{"compound": "hexagonal WC", "space_group": "P-6m2", "system": "Cl interstitial, another low-energy configuration, substitutional Cl on the C sublattice with the ejected C left off-lattice, Cl with 6 W and 9 C neighbors and 0.05 Å from the closest C site of the perfect crystal", "method": "PBEsol on rescaled r2SCAN geometries", "remark": "not checked against measurements; the small cell strains the interstitial, raising its energy", "relative energy E_rel with respect to the site most favoured by r2SCAN (Cl with 6 W and 9 C neighbours, host C pushed off its lattice site, no zero-point correction) [eV]": 0.17}
{"compound": "trigonal Nb2N", "space_group": "P-31m", "system": "C interstitial, a further low-energy position, kick-out configuration with C in place of N and host N off its regular sites, C neighboring 6 Nb and lying 0.03 Å off the closest ideal N site", "method": "r2SCAN+rVV10 on rescaled r2SCAN geometries", "remark": "not checked against measurements; the lowest interstitial has a host atom off its site, which may take a high barrier to reach", "E − E_min, E_min being r2SCAN's most stable C site (6 Nb neighbours, host N off its ideal sites), without zero-point correction [eV]": 0.09}
{"compound": "tetragonal Ta", "space_group": "P4_2/mnm", "system": "H interstitial, another low-energy configuration, H with 4 neighboring Ta, 1.87 Å from the closest Ta site of the perfect crystal", "method": "RPBE on rescaled r2SCAN geometries", "remark": "not checked against measurements", "ZPE-uncorrected site energy measured from the r2SCAN-preferred hydrogen site (4-fold coordinated by tantalum) [eV]": 0.12}
{"compound": "tetragonal Nb4N3", "space_group": "I4/mmm", "system": "O interstitial, another low-energy configuration, O with 6 neighboring Nb, 2.07 Å from the closest Nb site of the perfect crystal", "method": "r2SCAN meta-GGA", "remark": "not checked against measurements; the lowest interstitial has a host atom off its site, which may take a high barrier to reach", "E − E_min, E_min being r2SCAN's most stable O site (6 Nb neighbours, host N off its ideal sites), without zero-point correction [eV]": 0.17}
{"compound": "orthorhombic TiSi2", "space_group": "Cmcm", "system": "Ar interstitial, another low-energy configuration, substitutional Ar on the Si sublattice with the ejected Si left off-lattice, Ar with 2 Ti and 7 Si neighbors and 0.69 Å from the closest Si site of the perfect crystal", "method": "r2SCAN meta-GGA", "remark": "not checked against measurements; the lowest interstitial has a host atom off its site, which may take a high barrier to reach; the small cell strains the interstitial, raising its energy", "relative energy E_rel with respect to the site most favoured by r2SCAN (Ar with 2 Ti and 7 Si neighbours, host Si pushed off its lattice site, no zero-point correction) [eV]": 0.09}
{"compound": "orthorhombic ZrSi2", "space_group": "Cmcm", "system": "S interstitial, metastable kick-out configuration, S on an Si site with the Si atom pushed out, 3 Si and 4 Zr neighbours, Si relaxed off-lattice, 0.42 Å from nearest ideal Si site", "method": "r2SCAN meta-GGA", "remark": "not checked against measurements", "site energy relative to the r2SCAN minimum, S surrounded by 3 Si and 4 Zr with displaced host Si, ZPE-uncorrected [eV]": 0.10}
{"compound": "NbC", "space_group": "Fm-3m", "system": "interstitial N, another low site, N takes a site of C and pushes that atom out, N next to 6 Nb and 1 C, host C displaced off the lattice sites, 0.21 Å from the nearest ideal C site", "method": "RPBE on rescaled r2SCAN geometries", "remark": "not checked against measurements", "ZPE-uncorrected site energy measured from the r2SCAN-preferred nitrogen site (1-fold coordinated by carbon) [eV]": 0.03}
{"compound": "hexagonal VSi2", "space_group": "P6_222", "system": "He interstitial, another low-energy site, He coordinated by 2 V and 2 Si, 1.50 Å from the closest ideal Si lattice site", "method": "r2SCAN+rVV10 on rescaled r2SCAN geometries", "remark": "not checked against measurements", "energy relative to the most stable r2SCAN site (He with 1 V and 2 Si neighbors) excluding zero-point energy [eV]": 0.06}